{"compound": "nitrided SiO2 on the polar faces of 4H-SiC", "system": "Si atom (bonded to 4 O at 1.59 to 1.66 Å; 2.4 Å from the defect's centre; 3.1 Å into the amorphous SiO2 from the interface at the C face (000-1) of 4H-SiC) at an O vacancy (charge +1; spin moment 1 μB; 5.4 Å into the amorphous SiO2 from the interface at the C face (000-1) of 4H-SiC) in a stack", "method": "r²SCAN ΔSCF on HSE06 geometries", "remark": "atoms' shifts narrowly missed their lab check; one small model of the interface; the mean of any spin-split line; the carrier is trapped on other atoms nearby; the frozen core made Si's shifts 12% too large in test molecules", "core-level Si 2p binding-energy shift (relative to the same atom without the defect) [eV]": 0.11}
{"compound": "SiO2 on Si(001) (model 3)", "system": "Si atom (bonded to 1 H at 1.48 Å and 3 Si at 2.31 to 2.33 Å; bonded to the added H; 2.1 Å into the Si from the interface) at a Si vacancy with added 3 H (charge 0; spin moment 1 μB; 3.3 Å into the Si from the interface) in a stack", "method": "PBEsol ΔSCF on HSE06 geometries", "remark": "atoms' shifts narrowly missed their lab check; one small model of the interface; the mean of any spin-split line; the frozen core made Si's shifts 12% too large in test molecules", "core-level Si 2p binding-energy shift (relative to the same atom without the defect) [eV]": -0.07}
{"compound": "Si4O5N2 on (001) silicon", "system": "Si atom (bonded to 2 O at 1.64 to 1.69 Å and 2 N at 1.69 to 1.77 Å; bonded to the added N; 1.7 Å into the amorphous Si4O5N2 from the interface) at an O vacancy with added NH (charge 0; 0.2 Å into the amorphous Si4O5N2 from the interface) in a stack", "method": "PBEsol ΔSCF on HSE06 geometries", "remark": "atoms' shifts narrowly missed their lab check; one small model of the interface; the frozen core made Si's shifts 12% too large in test molecules", "core-level Si 2p binding-energy shift (relative to the same atom without the defect) [eV]": -0.41, "initial-state part of the Si 2p shift (relative to the same atom without the defect) [eV]": -0.30, "final-state (screening) part of the Si 2p shift (relative to the same atom without the defect) [eV]": -0.11}